Simulation summary

Q: What does SevenNet-l3i5 (machine-learned potential) give for SrHfP2 [R-3m, rhombohedral] (pressurized to 1 GPa)?
A: The cell volume per atom is 22.7 Å³ per atom.

Task: estimate the GGA-PBE result for PbSi5C6 [P3m1].
Answer: cell volume per atom 11.7 Å³ per atom